Computed values

| crystal | case | method | remark | result |
|---|---|---|---|---|
| hydroxylated monoclinic HfO2(-111), with 2.3 terminal OH, 2.3 bridging OH and 2.3 H2O per nm² | surface O atom (bonded to 2 H and Hf; donating an H bond to Cl, donating an H bond to O; 0.3 Å below the adsorbate-free surface's top heavy atom) beside reacted Si2Cl6 (split into Cl4Si2 (on O) and 2 × Cl (on Hf)), coverage 0.76 per nm² | r2SCAN+rVV10 | other products may be lower | smallest bonded O–H distance 0.97 angstrom; largest bond length d(O–H) 0.98 angstrom; bond distance R(O–Hf) 2.28 angstrom; H···O hydrogen-bond length (as donor) 1.89 angstrom; H···Cl hydrogen-bond length (as donor) 2.45 angstrom |
| La2O3(0001) (hexagonal, hydroxylated, 10.0 OH/nm²) | surface O atom (bonded to 2 H and La; donating an H bond to O; 0.7 Å above the adsorbate-free surface's top heavy atom) beside reacted SiHCl3 (split into Cl2HSi (on O) and Cl (on La)), coverage 0.83 per nm² | r2SCAN+rVV10 | one of several forms of this termination; the surface is metastable, as it has a lower form; other products may be lower | smallest bonded O–H distance 0.96 angstrom; largest bond length d(O–H) 1.02 angstrom; bond distance R(O–La) 2.69 angstrom; H···O hydrogen-bond length (as donor) 1.51 angstrom |
| hydroxylated (0001)-oriented α-Al2O3 slab with 5.1 singly coordinated and 5.1 bridging OH groups per nm² | surface O atom (bonded to 2 H and Al; donating an H bond to O; 0.3 Å below the adsorbate-free surface's top heavy atom) beside intact adsorbed acetic acid, coverage 0.73 per nm² | r2SCAN+rVV10 | a bond of the surface opens | smallest bonded O–H distance 0.97 angstrom; largest bond length d(O–H) 1.02 angstrom; bond distance R(O–Al) 1.95 angstrom; H···O hydrogen-bond length (as donor) 1.58 angstrom |